Simulation summary

Task: estimate the r²SCAN result for La2Y3Ta2O12 (C2/m).
Answer: Γ-point frequency of the computational cell's topmost phonon branch 751.7 cm-1 and energy of mixing ΔE_mix (reference states: La₅Ta₂O₁₂ and Y₅Ta₂O₁₂, both in space group C2/m) 25.34 meV/atom

Q: What does PET-OMAD-S (machine-learned potential) give for tetragonal K₂MgCdSb₂ (P4̄m2)?
A: The single-crystal elastic constant C44 is 11.10 GPa, the Poisson's ratio (Voigt–Reuss–Hill average) is 0.249, the polycrystalline longitudinal elastic wave velocity vl is 3.193 km s⁻¹, the polycrystalline shear wave velocity is 1.846 km s⁻¹ and the Debye temperature (elastic) is 194.5 K.